{"compound": "hydroxylated monoclinic ZrO2(-111), with 4.5 bridging OH per nm²", "system": "reaction O-H* + HfCp(NMe2)3 → O-Hf(C5H5)(NMe2)2* + HNMe2 (HfCp(NMe2)3 = (cyclopentadienyl)tris(dimethylamido)hafnium), 1.33 nm² cell", "method": "rev-vdW-DF2//r2SCAN+rVV10", "remark": "r2SCAN+rVV10 missed its lab check on barriers; a lower, reacted state exists; includes a rearrangement of the surface", "ΔE‡ (from the adsorbed state) [eV]": 0.05}
{"compound": "2H-molybdenum disulphide", "space_group": "P6_3/mmc, #194", "system": "Ga incorporated on the Mo sublattice", "method": "r2SCAN+rVV10", "remark": "the spin is unsure; a lower state may be missing", "number of unpaired electrons (q = -2)": 1, "number of unpaired electrons (q = -3)": 0.0, "local magnetic moment on the Ga atom in charge state -2, within its PAW sphere [μ_B]": 0.01}
{"compound": "lanthanum–cerium co-doped tetragonal ZrO2 (P42/nmc), on 12.5% and 6.25% of cation sites respectively, with 3.12% of O sites vacant as compensation", "system": "σ = 0, single SQS configuration, Zr26La4Ce2O62", "method": "DFT (LDA)", "remark": "not checked against measurements; the tetragonal cell is distorted, and is tetragonal only on average", "direction-averaged optical permittivity": 5.61}
{"compound": "loss of one H atom from adsorbed BH2OH to the Mo(110) surface, leaving BHOH* and H*", "method": "RPBE//rev-vdW-DF2", "remark": "not checked against measurements", "surface reaction energy ΔE, each adsorbate in its own cell [eV]": -0.19}
{"compound": "the reaction Ni(Cp)* → Ni(cyclo[CCHCHCHCH])* + H* on Al/Ni-terminated NiAl(110) precovered with 1.8 Ni(Cp) per nm²", "system": "1.64 nm² cell", "method": "r2SCAN+rVV10//rev-vdW-DF2", "remark": "this method puts whole depositions too far uphill", "surface reaction energy ΔE, each adsorbate in its own cell [eV]": 0.72}
{"compound": "hydroxylated α-cristobalite SiO2(101) (single silanols, 4.9 OH/nm²)", "system": "band of the Hf-O stretch of OH bonded to Hf (mixed with the Zr-O stretch of O bonded to Hf and Zr; one mode per cell) at the reacting site after the step Hf-O-H* + ZrCl4 → Hf-O-ZrCl3* + HCl (earlier: HfCl4 binds at O-H and loses Cl as HCl, then H2O replaces the grafted group's Cl with OH, releasing HCl (three times)), 1.6 nm² surface cell", "method": "DFT (PBEsol)", "remark": "the product may have lower forms", "mean length of the bonds involved in the stretch [Å]": 1.961}
{"compound": "the gas-phase dissociative ionization e⁻ + BMeF2 → BMeF + F⁺ + 2 e⁻", "method": "CCSD(T)//ωB97X-D3(BJ)", "remark": "not checked against measurements", "thermodynamic energy threshold E_thr at 0 K [eV]": 24.73}
{"compound": "gas-phase dissociation Ga(Me-amd) → Ga + Me-amd", "system": "Me-amd: N,N'-dimethylacetamidinato", "method": "r2SCAN-D4//ωB97X-D3(BJ)", "remark": "not checked against measurements", "BDE(0 K) [eV]": 3.53}
{"compound": "reaction LaCl3(OH2)⁺(g) → LaCl3⁺(g) + H2O(g)", "method": "ωB97M-V//ωB97X-D3(BJ)", "remark": "not checked against measurements", "energy of dissociation at 0 K [eV]": 1.36}
{"compound": "the reaction MoO(NH3)Cl3* → MoO(HCl)(NH2)Cl2* on Mo/N-terminated β-Mo2N(001)", "method": "optB88-vdW//rev-vdW-DF2", "remark": "this method puts whole depositions too far uphill", "surface reaction energy ΔE, each adsorbate in its own cell [eV]": 1.07}
{"compound": "carbon", "space_group": "Fd-3m, #227", "system": "compressed along the [110] axis, cell otherwise free to relax", "method": "DFT (r2SCAN)", "shortest C–C bond length at peak stress among bonds present in the unstrained crystal [Å]": 1.39, "largest separation of initially neighboring carbon atoms at the highest stress reached [Å]": 1.53}
{"compound": "splitting of adsorbed CH3Cl into adsorbed CH3 and one chlorine adatom on the silicon-terminated (10-11) plane of hexagonal MoSi2", "method": "rev-vdW-DF2", "remark": "this method missed its lab check", "E_a from the adsorbed reactant [eV]": 0.96, "E_TS relative to the gas-phase reactant [eV]": 0.60}